Calculated properties

We ran ωB97M-V//ωB97X-D3(BJ) on the gas-phase reaction Rh(cod)Cp + PH3 → Rh(PH2)(cod) + CpH (cod: 1,5-cyclooctadiene) (remark: this method missed its lab check on activation energies; the saddle lies below the separated products) and found that its singlet TS enthalpy relative to isolated reactants (T = 298 K) is 125.6 kJ mol⁻¹.